Simulation summary

PBEsol on r²SCAN+rVV10 geometries predicts that an anatase TiO2 supercell of 16 formula units with 3 Sb and 1 Li substituting for Ti (lowest-energy configuration found, zero stress, space group C2, axes of the ideal anatase cell with a ≤ b) (remark: not checked against measurements) has a ⟨Z*aa⟩ of Li of 1.37 e, a ⟨Z*bb⟩ of Li of 1.37 e, a Born effective charge along c averaged over all Li ions of 1.16 e, a ⟨Z*aa⟩ of O of -2.78 e, a ⟨Z*bb⟩ of O of -2.78 e and a Born effective charge along c averaged over all O ions of -2.51 e.